Calculated properties

Ge(110) surface with all other sites capped by H, gain peak (mostly the antisymmetric B-H stretch of BH2 bonded to two Ge) in the infrared difference spectrum (after less before, reacting groups only, field normal to the surface, 20 cm-1 line width) of the step B2H6(g) → BH3* + BH3(g) (at two bonded surface atoms (bare Ge and bare Ge)), 1.4 nm² per periodic cell | r²SCAN+rVV10 (remark: not checked against measurements; the product may have lower forms) | infrared intensity per cell of a single line as high as the gain peak 1.4 km/mol